Calculated properties

At the SevenNet-l3i5 (machine-learned potential) level, a (100)-oriented titanium(IV) oxide-B surface (11.6 Å thick film) shows a specific surface energy of 0.69 J/m2. Experiment gives TiO2 (rutile, P42/mnm) a mean surface energy of 2.2 J/m² (calorimetry).

According to DFT-r2SCAN, a (010)-oriented monoclinic caustic soda surface (8.4 Å thick film) has a specific surface energy of 0.52 J/m2.

According to PBE+D3(BJ), the (001) surface of SnGeO4 (P2/c) (5.1 Å film) (remark: doubtful: it includes the strain energy of another functional's geometry) has a specific surface energy of 1.16 J/m2.

At the PET-OMAD-S (machine-learned potential) level, a (11-20)-oriented PtCoO2 delafossite surface (8.4 Å thick film) shows a specific surface energy of 1.92 J/m2.

At the DFT (LDA) level, a (110)-oriented ordered Sc0.5In0.5N surface (P4/mmm, tetragonal) (4.5 Å thick film) shows a specific surface energy of 1.15 J/m2.

At the PET-OMat-S (machine-learned potential) level, a (110)-oriented L10 NiPt surface (7.7 Å thick film) shows a specific surface energy of 2.13 J/m2.

At the PET-OMat-S (machine-learned potential) level, a (110)-oriented B2 W0.5Mo0.5 surface (11.1 Å thick film) shows a specific surface energy of 3.00 J/m2.

At the DFT-r2SCAN level, a (101)-oriented RhPb2 surface (I4/mcm, tetragonal) (8.9 Å thick film) (remark: doubtful: it includes the strain energy of another functional's geometry) shows a specific surface energy of 0.60 J/m2.